| crystal | symmetry | method | result |
|---|---|---|---|
| Y4NS3 | Cmmm | HSE | density of states within about 0.2 eV of the Fermi level 0.309 states/eV per atom; shear modulus (Hill average) 70.00 GPa; Young's modulus (Hill average) 172.4 GPa; Poisson's ratio (Hill average) 0.231; longitudinal speed of sound in a polycrystal 6.331 km/s; transverse speed of sound in a polycrystal 3.743 km/s |
| NiCuSn4 | #123 | TM | density of states within about 0.2 eV of the Fermi level 0.367 states/eV per atom |
| L12 AuPd3 | - | AM05+SOC | density of states within about 0.2 eV of the Fermi level 1.382 states/eV per atom; mean Fermi velocity 2.779 10⁵ m/s |
| ZrTi2InB | P4/mmm | TM | density of states within about 0.2 eV of the Fermi level 0.689 states/eV per atom |